Simulation summary

Calculations on CaC2-I [I4/mmm] (+0.5% uniaxial strain along [110]) with PET-OMAD-S (machine-learned potential) yield an energy relative to the unstrained cell of 0.134 meV/atom and a uniaxial stress, positive in tension of 0.530 GPa.

With DFT-r2SCAN, we obtain for antifluorite Rb2Te (-2% [001] uniaxial strain) an energy relative to the unstrained cell of 0.993 meV/atom and a uniaxial stress, positive in tension of -0.297 GPa.

With PET-MAD-S 1.6 (machine-learned potential), we obtain for löllingite (FeAs2) (+1.5% [100] uniaxial strain) an energy relative to the unstrained cell of 2.686 meV/atom and a uniaxial stress, positive in tension of 3.938 GPa.

Calculations on zinc-blende BeTe ((001)-plane biaxial strain: +1.5%) with DFT-PBEsol yield an energy relative to the unstrained cell of 3.163 meV/atom and a mean in-plane stress, positive in tension of 1.525 GPa.

With PBE+D3(BJ), we obtain for MgO (+3.38% [001]/[110] shear strain) an energy relative to the unstrained cell of 5.129 meV/atom and a shear stress of 5.112 GPa.

Calculations on antifluorite Rb2Se [#225] (+1.5% biaxial strain parallel to (001), zero out-of-plane strain) with DFT-PBEsol yield an energy relative to the unstrained cell of 1.770 meV/atom and a mean in-plane stress, positive in tension of 0.519 GPa.

Calculations on InP (-0.5% [111] uniaxial strain) with SCAN yield an energy relative to the unstrained cell of 0.382 meV/atom and a uniaxial stress, positive in tension of -0.639 GPa.

With PET-OMat-S+D3(BJ) (machine-learned potential), we obtain for rock-salt NaF (-2% [110] uniaxial strain) an energy relative to the unstrained cell of 1.235 meV/atom and a uniaxial stress, positive in tension of -1.622 GPa.

With PBE+D3(BJ), we obtain for Ag ((001)-plane biaxial strain: -2%) (remark: doubtful) an energy relative to the unstrained cell of 3.406 meV/atom.

Calculations on CaO (uniaxial strain ∥ [111]: +1.6%, transverse dimensions constant) with PET-MAD-S 1.6+D3(BJ) (machine-learned potential) yield an energy relative to the unstrained cell of 2.186 meV/atom and a uniaxial stress, positive in tension of 3.273 GPa.

Calculations on GaBP2 [R3m] (+5.4% shear strain between [0001] and [1-100]) with DFT (LDA) yield an energy relative to the unstrained cell of 10.23 meV/atom and a shear stress of 3.814 GPa.

With Stillinger-Weber (force field), we obtain for ZnTe [F-43m] (+1% biaxial strain in the (001) plane, other dimensions held) an energy relative to the unstrained cell of 1.995 meV/atom and a mean in-plane stress, positive in tension of 1.117 GPa.

Calculations on YAlN2 [P3m1] (-3% biaxial strain in the (0001) plane) with MACE-MPA-0+D3(BJ) (machine-learned potential) yield an energy relative to the unstrained cell of 20.65 meV/atom and a mean in-plane stress, positive in tension of -8.629 GPa.

With PET-MAD-S 1.6 (machine-learned potential), we obtain for rock-salt BaTe (uniaxial strain ∥ [001]: +1.5%, transverse dimensions constant) an energy relative to the unstrained cell of 2.072 meV/atom and a uniaxial stress, positive in tension of 0.974 GPa.

With DFT-PBE, we obtain for wurtzite ZnS [#186] ((0001)-plane biaxial strain: +1.5%) an energy relative to the unstrained cell of 3.901 meV/atom and a mean in-plane stress, positive in tension of 2.057 GPa.

Calculations on wurtzite GaN [P63mc] (-3% uniaxial strain along [0001]) with Stillinger-Weber (force field) yield an energy relative to the unstrained cell of 9.912 meV/atom and a uniaxial stress, positive in tension of -9.092 GPa.

Calculations on GaAs ((001)-plane biaxial strain: +4.5%) with GFN1-xTB (tight binding) yield an energy relative to the unstrained cell of 22.27 meV/atom and a mean in-plane stress, positive in tension of 3.109 GPa.

Calculations on Ir (+5.4% [001]/[110] shear strain) with SevenNet-l3i5 (machine-learned potential) yield an energy relative to the unstrained cell of 21.55 meV/atom and a shear stress of 8.775 GPa.

Calculations on Ta [Im-3m] (+3% biaxial strain in the (001) plane, other dimensions held) with PET-OMAD-S (machine-learned potential) yield an energy relative to the unstrained cell of 34.43 meV/atom and a mean in-plane stress, positive in tension of 9.838 GPa.

Calculations on TiSiO4 [#119] (+2.4% [110] uniaxial strain) with DFT-PBEsol yield an energy relative to the unstrained cell of 3.990 meV/atom and a uniaxial stress, positive in tension of 5.487 GPa.

Calculations on SiC [#156] ((0001)-plane biaxial strain: +1.5%) with DFT-PBE yield an energy relative to the unstrained cell of 7.763 meV/atom and a mean in-plane stress, positive in tension of 7.563 GPa.

With DFT-PBEsol, we obtain for KF [#225] ((001)-plane biaxial strain: +1%) an energy relative to the unstrained cell of 0.521 meV/atom and a mean in-plane stress, positive in tension of 0.747 GPa.

With PET-OMAD-S (machine-learned potential), we obtain for half-Heusler TiCoSb ((001)-plane biaxial strain: +1.2%) an energy relative to the unstrained cell of 4.227 meV/atom and a mean in-plane stress, positive in tension of 3.392 GPa.

Calculations on RuO2 [P42/mnm] (+0.75% uniaxial strain along [110]) with SevenNet-0 (machine-learned potential) yield an energy relative to the unstrained cell of 0.355 meV/atom and a uniaxial stress, positive in tension of 1.424 GPa.

With PET-OMAD-S (machine-learned potential), we obtain for InAlN2 [R3m] (+1.6% biaxial strain in the (0001) plane) an energy relative to the unstrained cell of 6.416 meV/atom and a mean in-plane stress, positive in tension of 4.834 GPa.

With PET-OMAD-S (machine-learned potential), we obtain for zinc-blende BeS [#216] (+3% [111] uniaxial strain) an energy relative to the unstrained cell of 6.970 meV/atom and a uniaxial stress, positive in tension of 5.263 GPa.

With PW91, we obtain for ordered Mg0.5Zn0.5O [#123] ((001)-plane biaxial strain: -1.2%) an energy relative to the unstrained cell of 2.566 meV/atom and a mean in-plane stress, positive in tension of -3.351 GPa.

With PET-MAD-S 1.6 (machine-learned potential), we obtain for C [#227] (+2% biaxial strain parallel to (001), zero out-of-plane strain) an energy relative to the unstrained cell of 14.95 meV/atom and a mean in-plane stress, positive in tension of 20.72 GPa.

With PET-OMAD-S+D3(BJ) (machine-learned potential), we obtain for Mg3ZnO4 [I4/mmm] (+2.4% biaxial strain in the (001) plane) an energy relative to the unstrained cell of 10.21 meV/atom and a mean in-plane stress, positive in tension of 6.960 GPa.

With DFT-PBE, we obtain for ordered Ge0.75Si0.25 [#115] ((001)-plane biaxial strain: -3%) an energy relative to the unstrained cell of 18.17 meV/atom and a mean in-plane stress, positive in tension of -4.408 GPa.

Calculations on blue gold (AuIn2) ((111)-plane biaxial strain: +2%) with RPBE (remark: doubtful) yield an energy relative to the unstrained cell of 5.288 meV/atom.

Calculations on antifluorite Na2Se [Fm-3m] (+0.5% biaxial strain in the (111) plane) with PBE+D3(BJ) yield an energy relative to the unstrained cell of 0.021 meV/atom and a mean in-plane stress, positive in tension of 0.271 GPa.